Calculated properties

We ran DFT-PBEsol on hexagonal-diamond germanium (+3.6% biaxial strain in the (10-10) plane, other dimensions held) and found that its E_strain is 29.45 meV per atom and its average in-plane stress (tensile positive) is 5.245 GPa.